Calculated properties

* MoCp(CO)2 adsorbed on Mo(110): rev-vdW-DF2 net adsorbate charge (Bader partitioning of the electron density) -1.89 e, ΔWF on adsorption, 1.75 nm² per adsorbate -0.43 eV, highest harmonic vibrational frequency of the adsorbate 3157 cm-1
* atomic oxygen overlayer on the platinum (111) surface, 1.29 nm² cell: rev-vdW-DF2 Φ at 7.0 adsorbates per nm² 6.27 eV, mean atoms-in-molecules (Bader) net charge per adsorbate at 7.0 per square nanometre -0.68 e, Φ at 9.3 adsorbates per nm² 6.40 eV, mean atoms-in-molecules (Bader) net charge per adsorbate at 9.3 per square nanometre -0.67 e, Φ at 14.8 adsorbates per nm² 6.67 eV, mean atoms-in-molecules (Bader) net charge per adsorbate at 14.8 per square nanometre -0.64 e
* dipolar dissociation (DD) channel e⁻ + RhCl2(NH2) → Cl⁻ + [RhCl(NH2)]⁺ + e⁻ (gas phase): CCSD(T)//ωB97X-D3(BJ) (remark: not checked against measurements; some of this molecule's thresholds have a large triples correction; a ground state's spin is unsure) 0 K thermochemical threshold energy 8.12 eV
* amorphous hydrogenated silicon carbonitride (a-SiCN:H) containing 39 at.% hydrogen (Si$_{36}$N$_{22}$C$_{28}$H$_{54}$ model), reaction Si-CH3 + H2 → Si-H + CH4 of one molecule with one Si-CH3 bond, at one 1.87 Å bond picked for a low transition state, with the attacked Si bonded to 2 N and 2 C, and the leaving C to 3 H and 1 Si at angles of 109°, 110° and 114° to the bond: rev-vdW-DF2 on r2SCAN+rVV10 geometries (remark: the same calculation in r2SCAN+rVV10 missed its lab check on reaction energies; the glass is a bond-switching model) ΔE$_r$ (free gas + empty glass → reacted glass + free gaseous byproduct, < 0 if favorable) -0.28 eV